First-principles data

At the r²SCAN+rVV10 level, wurtzite AlN with 8.33% La on the cation sublattice, the La atoms filling neighboring basal planes in turn (stress-free Al<sub>44</sub>La<sub>4</sub>N<sub>48</sub> supercell, coherent polarization reversal via the layered hexagonal structure) shows a transition-state cell volume normalised by the number of cation sites of 21.36 Å3, a c/a ratio at the saddle point of 1.292 and a computed bandgap energy (at the transition state) of 2.40 eV.
At the r²SCAN+rVV10 level, tetragonal (P42/nmc) HfO2 with Ca on 3.12% of the cation sites and compensating vacancies on 1.56% of the O sites (clamped to the polar phase's (111) plane at -2% biaxial strain, in its own lowest orientation, one quasi-random Hf31CaO63 cell) (remark: the tetragonal cell is distorted, and is tetragonal only on average) shows a unit-cell volume per cation site of 33.84 Å3 and a mean biaxial stress (tension positive) of 1.5 GPa.
At the r²SCAN+rVV10 level, polar o-ZrO<sub>2</sub> with 3.12% of the cations replaced by Ca and 1.56% of the O sites left vacant as compensation (ε = -3% (biaxial), (001) film, Zr<sub>31</sub>CaO<sub>63</sub> SQS supercell, uniform P reversal, spacer and polar layers trading places) shows a transition-state cell volume normalised by the number of cation sites of 32.72 Å3 and a computed bandgap energy (at the transition state) of 4.08 eV.
According to r²SCAN+rVV10, ZrO<sub>2</sub> in the tetragonal P42/nmc structure with Sc replacing 12.5% of the cations and F replacing 6.25% of the anions (relaxed lattice parameters and positions (zero stress), one Zr<sub>28</sub>Sc<sub>4</sub>O<sub>60</sub>F<sub>4</sub> SQS, no configurational averaging) has a unit-cell volume per cation site of 33.65 Å3.
According to r²SCAN+rVV10, Hf<sub>0.5</sub>Zr<sub>0.5</sub>O<sub>2</sub> + 6.25 at.% Ge (cation basis), orthorhombic Pbca, antipolar (epitaxially strained to the (111) plane of the polar phase at -2% biaxial strain, in its own lowest-energy orientation, single Hf<sub>15</sub>Zr<sub>15</sub>Ge<sub>2</sub>O<sub>64</sub> SQS) has a unit-cell volume per cation site of 32.42 Å3 and a mean biaxial stress (tension positive) of -5.6 GPa.
At the r²SCAN+rVV10 level, polar o-Hf<sub>0.5</sub>Zr<sub>0.5</sub>O<sub>2</sub> with 6.25% of the cations replaced by Gd and 1.56% of the O sites left vacant as compensation ((001) film, in-plane biaxial strain -3%, a single quasi-random Hf<sub>15</sub>Zr<sub>15</sub>Gd<sub>2</sub>O<sub>63</sub> configuration) shows a unit-cell volume per cation site of 32.61 Å3, a mean polar off-site displacement of the anion sublattice from fluorite of 0.295 angstrom and a mean biaxial stress (tension positive) of -14.7 GPa.
At the r²SCAN+rVV10 level, polar o-ZrO<sub>2</sub> with 3.12% of the cations replaced by Ba and 1.56% of the O sites left vacant as compensation (epitaxially strained to the (001) plane of the polar phase at 0% biaxial strain, in its own lowest-energy orientation, single Zr<sub>31</sub>BaO<sub>63</sub> SQS) shows a unit-cell volume per cation site of 34.22 Å3 and a mean biaxial stress (tension positive) of 0.0 GPa.
At the r²SCAN+rVV10 level, tetragonal (P42/nmc) ZrO2 with La on 6.25% of the cation sites, Ce on 3.12% of the cation sites and compensating vacancies on 1.56% of the O sites (stress-free, one quasi-random Zr29La2CeO63 cell) shows a unit-cell volume per cation site of 34.41 Å3.
According to r²SCAN+rVV10, ZrO<sub>2</sub> in the polar orthorhombic Pca2_1 structure with Mo replacing 6.25% of the cations and 3.12% of the cation sites left empty for charge compensation (σ = 0, Zr<sub>29</sub>Mo<sub>2</sub>O<sub>64</sub> SQS (one configuration), homogeneous P reversal through Pbcm, O anions traversing the metal planes) has a transition-state cell volume normalised by the number of cation sites of 32.96 Å3 and a computed bandgap energy (at the transition state) of 2.09 eV.
According to r²SCAN+rVV10, wurtzite AlN doped with 33.3% Gd on the cation sites ((0001) layer under equibiaxial strain of +2%, one Al<sub>32</sub>Gd<sub>16</sub>N<sub>48</sub> special quasi-random cell, domain-wall-free polarity inversion through the h-BN-like layered structure) (remark: 4f levels left out) has a transition-state cell volume normalised by the number of cation sites of 24.75 Å3, a c/a ratio at the saddle point of 1.433 and a computed bandgap energy (at the transition state) of 1.71 eV.
According to r²SCAN+rVV10, wurtzite AlN with Sc on 8.33% of the cation sites ((0001) film at +3% biaxial strain, one quasi-random Al44Sc4N48 cell, uniform polarization reversal through the layered hexagonal structure) has a transition-state cell volume normalised by the number of cation sites of 19.39 Å3, a c/a ratio at the saddle point of 1.321 and a computed bandgap energy (at the transition state) of 3.06 eV.
According to r²SCAN+rVV10, HfO<sub>2</sub> + 6.25 at.% Ce (cation basis), orthorhombic Pbca, antipolar (epitaxially strained to the (001) plane of the polar phase at -2% biaxial strain, in its own lowest-energy orientation, single Hf<sub>30</sub>Ce<sub>2</sub>O<sub>64</sub> SQS) has a unit-cell volume per cation site of 33.39 Å3 and a mean biaxial stress (tension positive) of 0.1 GPa.